Computed values

Task: estimate the r2SCAN+rVV10 result for an O₂Si-back-bonded Si dangling bond near the SiO$_2$/Si(110) interface (1.4 Å into the amorphous SiO2 from interface 1, total charge 0, reaction: Si-F + H2O → Si-OH + HF) (remark: one path at one site in one model; the products have a lower arrangement; not checked against measurements).
Answer: energy of the final state relative to the neutral passivated site alone and H2O in the gas 0.46 eV

Q: What does HISS give for Si dangling bond with two Si and one O back bonds near the Si(001)/HfO$_2$ interface (0.6 Å into the Si from interface 2, the lower (001) face of Si against HfO2, total charge 0, reaction: among the atoms of Si-F + H2O, a step that breaks Si-F, Hf-O, O-Hf, Hf-O and O-H and forms Si-O, O-Hf, O-H, Hf-F and Hf-O) (remark: one path at one site in one model; an end point may not be fully relaxed; the path dips below its end; the products have a lower arrangement; not checked against measurements)?
A: The energy of the final state relative to the neutral passivated site alone and H2O in the gas is 0.43 eV.